DFT results

compound, symmetry, system, functional, remark, electron work function [eV]
Al2 Ca4 N1, -, "(110) surface slab, with a thickness of about 8 Å, orientation given in the ordered crystal's own axes", PBEsol, -, 2.79
trigonal Fe2 Mn1 Ni1 (11-20), P3m1, 3.7-Å-thick slab, HSE06, "doubtful: the cells may differ in a second way, such as a distortion that only some of them made, so their differences needn't come from the stated change", 3.55
TiNb2Si2, P4/mbm, "(101) surface, 9.2 Å film", PBEsol, -, 3.89
tetragonal La2 Sc1 Zn1 (110), P4mm, 5.0-Å-thick slab, PBEsol, -, 3.21
Cu4ZnAl, C2/m, "(010) surface, 5.2 Å film", LDA, -, 4.41
VP4, C2/m, "(001) surface, 14.6 Å film", r2SCAN+rVV10, -, 5.40
rhombohedral Ag1 Ba2 Si1 (11-20), R3m, 9.1-Å-thick slab, PBEsol, -, 2.55
tetragonal Ag1 Mg5 Sn4 (110), P4/mmm, 7.0-Å-thick slab, WC, -, 4.11
tetragonal Ga2 Hf1 Nb2 (100), P4/mbm, 14.0-Å-thick slab, HISS, -, 4.00
orthorhombic Co3 Mn2 Si1 (010), Cmmm, 6.0-Å-thick slab, PBEsol, -, 4.82
tetragonal Ag1 Cu1 In8 Ni2 (110), P422, 9.3-Å-thick slab, HISS, -, 4.59
orthorhombic Al6 Ir5 Rh1 (010), Cmmm, 12.7-Å-thick slab, BLYP, -, 4.49
rhombohedral Mo1 Ta4 (0001), R-3m, 9.4-Å-thick slab, MS0, -, 3.64
Ag2 Ga1 Si1 Sr1, -, "(100) surface slab, thickness ≈ 9 Å, indices referred to the ordered cell, Au substituted for the outermost Ag", HSE06, -, 3.45
MAX-phase V2GaC (11-20), -, 4.4-Å-thick slab, PBEsol, -, 4.23
rhombohedral As2 Hf1 Mg1 (11-20), R-3m, 9.5-Å-thick slab, LDA, -, 4.68
Y5Sc4In4, I4/m, "(101) surface, 13.2 Å film", vdW-DF3-opt1, -, 3.32
Sc2TiZn3, P4/mmm, "(110) surface, 4.6 Å film", GAM, -, 3.77
tetragonal Ni2 Si2 Sr1 (101), I4/mmm, 11.2-Å-thick slab, LDA, -, 4.35
orthorhombic Rh1 Ta1 (100), Pmma, 13.6-Å-thick slab, r2SCAN, -, 4.43
tetragonal Au5 Pt4 (110), I4/mmm, 18.1-Å-thick slab, HSE06, -, 5.63
tetragonal Mo1 Zr5 (110), P4/mmm, 4.7-Å-thick slab, r2SCAN+SOC, -, 4.00
tetragonal Al1 Ge1 Sc1 (100), P4/nmm, 15.4-Å-thick slab, r2SCAN+SOC, -, 3.90
Al2 La1 Y4, -, "(11-20) surface slab, thickness ≈ 8 Å, indices referred to the ordered cell, Ga substituted for the outermost Al", HSE12, -, 3.41
rhombohedral Al2 Pd3 Zn2 (0001), R-3m, 20.4-Å-thick slab, optB86b-vdW, -, 4.48
rhombohedral Co1 Ir1 Ni2 Sc4 (11-20), R-3m, 6.6-Å-thick slab, r2SCAN, -, 3.83
tetragonal Pt1 Rh2 Ru1 (100), I4/mmm, 3.8-Å-thick slab, PBEsol, -, 5.43
cubic Ir1 Ni1 Sc1 Y1 (110), F-43m, 6.9-Å-thick slab, HSE06, -, 3.54
Fe5Co3Pd2, P4/mmm, "(101) surface, 8.1 Å film", PBEsol, -, 4.30
InSnBi, I4mm, "(100) surface, 5.4 Å film", r2SCAN, doubtful, 3.87
tetragonal Cl4 Cs2 I2 Nb1 (100), I4/mmm, 15.4-Å-thick slab, optB88-vdW, doubtful, 4.51
NbFe2In, Fm-3m, "(110) surface, 6.4 Å film", PBEsol, -, 4.60